First-principles data

At the rev-vdW-DF2 level, molybdenum cluster (n = 6) on a bare GaN(10-10) substrate (lowest-energy isomer identified, without surface reaction) (remark: the same calculation in r2SCAN+rVV10 missed its lab check; a larger cell may hold a lower, longer shape; the flat form isn't level) shows a binding energy per atom against isolated adatoms (positive if bound) of 1.61 eV, an energy to detach one atom as an isolated adatom of 2.20 eV, an energy per atom relative to the bulk metal of 1.81 eV and a binding energy per atom against free atoms (positive if bound) of 4.95 eV.